1. Hg2SiS4 [I-42m], (101) surface, 10.1 Å film: LDA E_vac − E_CBM 4.8 eV
2. tetragonal PbCdZn2Se4(100) slab [I-4], 12.2 Å thick layer: HSE06 (remark: doubtful: the cells may differ in a second way, such as a distortion that only some of them made, so their differences needn't come from the stated change) E_vac − E_CBM 4.1 eV
3. B4PAs2Sb [Cm], (010) surface, 8.5 Å film: PBEsol+D3(BJ) E_vac − E_CBM 4.9 eV
4. PbClI [P4/nmm], (100) surface, 7.1 Å film: PBEsol E_vac − E_CBM 4.1 eV
5. 1T-vanadium(II) bromide, two-dimensional structure, 2 monolayers: LDA (remark: not the ground state) E_vac − E_CBM 3.8 eV
6. Pb5Se3Te2 [Immm], (010) surface, 12.5 Å film: PBEsol E_vac − E_CBM 3.7 eV
7. tetragonal zinc germanium nitride(110) slab [I-42d], 9.6 Å thick layer: PBEsol E_vac − E_CBM 4.5 eV
8. monoclinic ZrNbNO3(100) slab [P2_1], 10.0 Å thick layer: PBEsol E_vac − E_CBM 4.5 eV
9. orthorhombic Lu2ZrO5(001) slab [Cmcm], 10.7 Å thick layer: HISS+SOC E_vac − E_CBM 1.0 eV
10. orthorhombic Pb3Sn2SeTe4(100) slab [Imm2], 8.9 Å thick layer: PBEsol E_vac − E_CBM 4.0 eV
11. monoclinic Mg2HfO4(110) slab [C2/m], 12.6 Å thick layer: r²SCAN E_vac − E_CBM 2.1 eV
12. tetragonal Sc2InN3(100) slab [P4/nmm], 9.6 Å thick layer: r²SCAN E_vac − E_CBM 3.5 eV
13. RbNaTeBr6 [P312], (11-20) surface, 14.7 Å film: PBEsol E_vac − E_CBM 4.7 eV
14. ordered Hg0.5Zn0.5Se, (100)-oriented slab, ~11 Å slab cut parallel to {10-10} of the hexagonal parent structure, with Te occupying the outermost Se sites: SCAN+rVV10 E_vac − E_CBM 4.3 eV
15. Ge8S3Se3Te2 [Cm], sheet, 2 layers: HSE06 (remark: doubtful) E_vac − E_CBM 3.3 eV
16. orthorhombic YTeBr [Pmmn], two-dimensional structure, 2 monolayers: rVV10 E_vac − E_CBM 4.3 eV
17. palladium selenite, point defect Vac_Se[0] in a sheet, cell size N_atoms = 40: HISS (remark: doubtful) E_vac − E_CBM 4.3 eV
18. rhombohedral ordered Cd0.8Hg0.2S0.6Se0.4(010) slab [R3m], 4.2 Å thick layer: HLE16 E_vac − E_CBM 4.6 eV
19. In4Se3S [Pm], sheet, 2 layers: rVV10 (remark: doubtful) E_vac − E_CBM 5.0 eV
20. rhombohedral ordered Ba0.5Sr0.5Te(11-20) slab [R3m], 11.7 Å thick layer: PBEsol E_vac − E_CBM 2.4 eV
21. AgBS2, (100)-oriented slab, about 13 Å thick, orientation given in the ordered crystal's axes, with selenium in place of the outermost sulfur: r²SCAN E_vac − E_CBM 4.2 eV
22. tetragonal titanium(II) sulfide(100) slab [I4_1md], 11.2 Å thick layer: r²SCAN E_vac − E_CBM 4.4 eV
23. RbScO2, (110)-oriented slab, about 10 Å thick, orientation given in the ordered crystal's axes, with cesium in place of the outermost rubidium: SCAN+rVV10 E_vac − E_CBM 1.2 eV
24. orthorhombic Sr3SSe2(010) slab [Immm], 12.3 Å thick layer: rSCAN E_vac − E_CBM 2.1 eV
25. orthorhombic ordered GaP0.5As0.5(110) slab [Pca2_1], 9.6 Å thick layer: HSE06 E_vac − E_CBM 4.0 eV
26. orthorhombic ordered GeSe0.5Te0.5 [Pmc2_1], two-dimensional structure, 2 monolayers: LDA (remark: doubtful) E_vac − E_CBM 3.9 eV
27. La2PAs [R-3m], (11-20) surface, 4.3 Å film: MVS E_vac − E_CBM 2.3 eV
28. monoclinic Rb2Cd2SSe2(110) slab [C2/m], 4.1 Å thick layer: AM05 E_vac − E_CBM 1.8 eV
29. orthorhombic ordered Cd0.2Zn0.8S(100) slab [Imm2], 7.7 Å thick layer: r2SCAN+D3(BJ) E_vac − E_CBM 3.5 eV
30. ScGaO3 [C2/c], (001) surface, 5.3 Å film: TM E_vac − E_CBM 3.4 eV
31. ThNAt [P4/nmm], sheet, 1 layer: r2SCAN+rVV10 E_vac − E_CBM 2.8 eV
32. LaHCl2 [R3m], sheet, 3 layers: rev-vdW-DF2 (remark: doubtful) E_vac − E_CBM 3.7 eV